crystal  symmetry  method  result
PbAl2HfO6  No. 155  PBE  crystal density 8.293 g/cm3; ⟨dNN⟩ 1.988 angstrom; lattice parameter a 5.336 angstrom; length of lattice vector c 13.05 angstrom; average distance from the Hf site to its 3 nearest neighbors 2.052 angstrom
FePd3  No. 47  PBEsol  crystal density 11.16 g/cm3; ⟨dNN⟩ 2.665 angstrom; lattice parameter a 2.711 angstrom; b 3.758 angstrom; length of lattice vector c 5.478 angstrom; average distance from the Pd site to its 12 nearest neighbors 2.708 angstrom
Ca2ZnO3  No. 71  PBE  crystal density 4.181 g/cm3; ⟨dNN⟩ 2.270 angstrom; lattice parameter a 3.294 angstrom; b 4.760 angstrom; length of lattice vector c 9.807 angstrom; average distance from the Ca site to its 6 nearest neighbors 2.370 angstrom
LaYTi2O6  P4/mmm  PBEsol  crystal density 5.993 g/cm3; ⟨dNN⟩ 2.088 angstrom; lattice parameter a 3.875 angstrom; length of lattice vector c 7.740 angstrom; average distance from the Ti site to its 6 nearest neighbors 1.937 angstrom
WRuSi  No. 216  PBEsol  crystal density 10.82 g/cm3; ⟨dNN⟩ 2.499 angstrom; lattice parameter a 5.771 angstrom; average distance from the W site to its 4 nearest neighbors 2.499 angstrom
ordered Nb0.5Ta0.5  No. 166  PBEsol  crystal density 12.64 g/cm3; ⟨dNN⟩ 2.816 angstrom; lattice parameter a 3.087 angstrom; length of lattice vector c 13.09 angstrom; average distance from the Ta site to its 6 nearest neighbors 2.816 angstrom
HfMo2N3  No. 164  PBEsol  crystal density 11.02 g/cm3; ⟨dNN⟩ 2.186 angstrom; lattice parameter a 2.892 angstrom
MnCoPt3Fe3  P-4m2  PBE  crystal density 13.19 g/cm3; ⟨dNN⟩ 2.624 angstrom; lattice parameter a 3.750 angstrom; length of lattice vector c 7.763 angstrom; average distance from the Fe site to its 12 nearest neighbors 2.666 angstrom